Simulation summary

nitrogen at the Σ11 [1-10](113) symmetrical tilt grain boundary in body-centered cubic molybdenum, 1.01 solute atoms per nm² by RPBE (remark: the same calculation in r2SCAN missed its lab check) => E_seg at the most stable site (reference: most stable site in bulk Mo, negative = bound) -2.27 eV